Computed values

DFT-r2SCAN gives BaPdAl4 (space group Cmcm) a main component V_zz of the EFG tensor at Ba of 7.48 ×10²¹ V/m², a Ba quadrupolar asymmetry parameter η_Q of 0.67, a magnitude of C_Q(Ba) of 42.7 MHz, a highest Ba NQR frequency of 22.9 MHz, a main component V_zz of the EFG tensor at Pd of -1.80 ×10²¹ V/m² and a Pd quadrupolar asymmetry parameter η_Q of 0.11.

r2SCAN+rVV10 gives AgTa2Se2S4 (space group C2/m, No. 12) a main component V_zz of the EFG tensor at Ag of 13.2 ×10²¹ V/m², an Ag quadrupolar asymmetry parameter η_Q of 0.02, a main component V_zz of the EFG tensor at Ta of 15.9 ×10²¹ V/m², a Ta quadrupolar asymmetry parameter η_Q of 0.95, a magnitude of C_Q(Ta) of 1221 MHz and a highest Ta NQR frequency of 236 MHz.

DFT-r2SCAN predicts that Fr2NbF6 (space group C2/m, No. 12) has a main component V_zz of the EFG tensor at Fr of -4.13 ×10²¹ V/m², a Fr quadrupolar asymmetry parameter η_Q of 0.60, a main component V_zz of the EFG tensor at Nb of 13.6 ×10²¹ V/m², a Nb quadrupolar asymmetry parameter η_Q of 0.57, a magnitude of C_Q(Nb) of 105 MHz and a highest Nb NQR frequency of 17.0 MHz.

DFT-r2SCAN gives LaRhCuGaSn (space group P4/nmm, No. 129) a main component V_zz of the EFG tensor at Cu of -1.17 ×10²¹ V/m², a Cu quadrupolar asymmetry parameter η_Q of 0.00, a magnitude of C_Q(Cu) of 6.24 MHz, a highest Cu NQR frequency of 3.12 MHz, a main component V_zz of the EFG tensor at Ga of 6.83 ×10²¹ V/m² and a Ga quadrupolar asymmetry parameter η_Q of 0.00.

DFT-r2SCAN gives Ni3Bi2S2 (space group R-3m, No. 166) a main component V_zz of the EFG tensor at Ni of 1.10 ×10²¹ V/m², a Ni quadrupolar asymmetry parameter η_Q of 0.03, a magnitude of C_Q(Ni) of 4.30 MHz, a highest Ni NQR frequency of 2.15 MHz, a main component V_zz of the EFG tensor at S of 0.20 ×10²¹ V/m² and a S quadrupolar asymmetry parameter η_Q of 0.00.

DFT-r2SCAN predicts that Mg2AgGa (space group P4/mmm) has a main component V_zz of the EFG tensor at Ga of -1.15 ×10²¹ V/m², a Ga quadrupolar asymmetry parameter η_Q of 0.00, a magnitude of C_Q(Ga) of 4.75 MHz and a highest Ga NQR frequency of 2.37 MHz.

DFT-r2SCAN predicts that Hf2RuSi2 (space group Immm, No. 71) has a main component V_zz of the EFG tensor at Hf of 5.17 ×10²¹ V/m², a Hf quadrupolar asymmetry parameter η_Q of 0.37, a magnitude of C_Q(Hf) of 422 MHz, a highest Hf NQR frequency of 89.1 MHz, a main component V_zz of the EFG tensor at Ru of 3.18 ×10²¹ V/m² and a Ru quadrupolar asymmetry parameter η_Q of 0.58.

DFT-r2SCAN predicts that Y2MnZnC (space group P4/mmm, No. 123) has a main component V_zz of the EFG tensor at Y of -17.4 ×10²¹ V/m², an Y quadrupolar asymmetry parameter η_Q of 0.24, a main component V_zz of the EFG tensor at Mn of -17.8 ×10²¹ V/m², a Mn quadrupolar asymmetry parameter η_Q of 0.00, a magnitude of C_Q(Mn) of 142 MHz and a highest Mn NQR frequency of 42.6 MHz.

DFT-r2SCAN gives CaPtAu3 (space group Cmcm, No. 63) a main component V_zz of the EFG tensor at Ca of 2.76 ×10²¹ V/m², a Ca quadrupolar asymmetry parameter η_Q of 0.60, a magnitude of C_Q(Ca) of 2.72 MHz and a highest Ca NQR frequency of 0.561 MHz.

DFT-r2SCAN gives Mn12Fe17 (space group I-43m) a main component V_zz of the EFG tensor at Mn of 3.28 ×10²¹ V/m², a Mn quadrupolar asymmetry parameter η_Q of 0.32, a magnitude of C_Q(Mn) of 26.2 MHz and a highest Mn NQR frequency of 7.71 MHz.

DFT-r2SCAN predicts that Li3CuZr2S6 (space group C2/m, No. 12) has a main component V_zz of the EFG tensor at Cu of 3.09 ×10²¹ V/m², a Cu quadrupolar asymmetry parameter η_Q of 0.07, a magnitude of C_Q(Cu) of 16.4 MHz, a highest Cu NQR frequency of 8.22 MHz, a main component V_zz of the EFG tensor at Zr of -0.83 ×10²¹ V/m² and a Zr quadrupolar asymmetry parameter η_Q of 0.10.

DFT-r2SCAN gives YRh5In4 (space group P4/mmm) a main component V_zz of the EFG tensor at Y of -0.64 ×10²¹ V/m² and an Y quadrupolar asymmetry parameter η_Q of 0.00.